Computed values

| Formula | Space group | Case | Functional | Result |
|---|---|---|---|---|
| Zr2Co2Sn | P4/mbm | (101) face, 11.9 Å thick layer | DFT (PBEsol) | work function 3.70 eV |
| MoPt5 | Cmmm | - | r2SCAN meta-GGA | volume 15.3 Å³ per atom |
| SrCaCu2F8 | I-4 | Cr substituting for Cu (site 2 of 2), 1 in 8 | r2SCAN meta-GGA | mean distance from the doped site to its 4 nearest neighbours 1.925 Å; change in volume per atom 0.444 % |
| MgMnC2O6 | R-3 | - | PBEsol+SOC | largest spin moment on one atom 4.505 μB; largest orbital moment on one atom, in size 0.000 μB |